crystal  space group  theory  principal component of the electric field gradient at the platinum site [×10²¹ V/m²]  (Vxx − Vyy)/Vzz at the Pt site
La2Ni3PtSb4  P-4m2  r²SCAN  -5.50  0.00